Within r²SCAN, Ra2Ag5AmS6 [C2/m] is found to have a magnetization of 0.21 T and a spin polarisation P(EF) of 100 %.

LaBi2Cu2O4S2 [I4/mmm] was studied in r2SCAN+rVV10, where its width of the hyperbolic frequency range equals 0.48 eV and its avg. Im ε_inter for λ from 800 to 2500 nm equals 0.24.

Sc6Rh5Ir [Cmmm] was studied in r²SCAN, where its average volume per atom equals 17 Å3/atom.

Within r²SCAN, Pt2AuIn4 [R-3m] is found to have an average atomic basin volume of platinum from Bader analysis of 24.6 Å3, an average atomic basin volume of gold from Bader analysis of 25.0 Å3 and an average atomic basin volume of indium from Bader analysis of 19.5 Å3.

Within r²SCAN, Mg4Sn5 [I4/mmm] is found to have a nearest-neighbour spacing d(Sn–Sn) of 3.15 angstrom and a shortest Mg–Sn bond length of 3.24 angstrom.

Within r²SCAN, Sc2RuZn3 [R-3m] is found to have an ωp of 4.58 eV, a root-mean-square Fermi velocity of 4.83 ×10⁵ m/s, a ρ·λ of 11.7 ×10⁻¹⁶ Ω m², a smallest principal plasma frequency of 3.92 eV, a Drude plasma energy (maximum over directions) of 4.87 eV and a resistivity–mean free path product along the best axis of 10.3 ×10⁻¹⁶ Ω m².

Within r²SCAN, NbRhIrCu [F-43m] is found to have a reflectivity at 450 nm of 61 %, a reflectivity at 550 nm of 53 %, a reflectivity at 633 nm of 55 % and a reflectivity at 650 nm of 55 %.

Within r2SCAN+rVV10, Rb3MgCd2Br9 [P-3m1] is found to have a ΔHf of -1.5 eV atom⁻¹.

AuGe [P63/mmc] was studied in r²SCAN, where its C11 equals 118 GPa, its C12 equals 92.3 GPa, its C13 equals 74.8 GPa, its C33 equals 185 GPa and its C44 equals 18.3 GPa.

Within r2SCAN+rVV10, C34H30N4O2 [P-1] is found to have an electron effective mass of 9.50 mₑ.

Within r2SCAN shifted to the HSE06 gap, ZnP2O6 [Cc] is found to have a nc(589 nm) of 1.56, a RI at 589 nm (along b) of 1.57 and a refractive index at 589 nm normal to the bc plane of 1.58. In the lab, ZnP2O6 (amorphous) shows a refractive index of 1.526 (at 546.06 nm, melt-quenched glass) and a refractive index of 1.526 (at 546.1 nm).

Within r²SCAN, Ti4Al2CN [P-3m1] is found to have a shortest Ti–C bond length of 2.09 angstrom, a shortest Ti–N bond length of 2.09 angstrom and a shortest Ti–Al bond length of 2.84 angstrom.

Within r²SCAN, gamma-stannous fluoride is found to have an effective mass of conduction electrons within the a–b plane of 0.70 mₑ and an effective mass of electrons along the crystallographic c axis of 0.75 mₑ.

Within HSE, EuBiW2O9 [Pnma] is found to have a calculated band gap of 2.8 eV.

Zr2Zn2InGa [P-6m2] was studied in r²SCAN, where its orbital-resolved DOS at EF for Zr 4d (eV⁻¹ per Zr atom) equals 0.84, its orbital-resolved DOS at EF for Zn 3d (eV⁻¹ per Zn atom) equals 0.013, its orbital-resolved DOS at EF for In 5s (eV⁻¹ per In atom) equals 0.006, its orbital-resolved DOS at EF for In 5p (eV⁻¹ per In atom) equals 0.089, its orbital-resolved DOS at EF for Ga 4s (eV⁻¹ per Ga atom) equals 0.008 and its orbital-resolved DOS at EF for Ga 4p (eV⁻¹ per Ga atom) equals 0.15.

TiTa3Nb2 [Cmmm] was studied in r²SCAN, where its C11 equals 233 GPa, its C12 equals 148 GPa, its C13 equals 136 GPa, its C22 equals 221 GPa, its C23 equals 137 GPa and its C33 equals 229 GPa.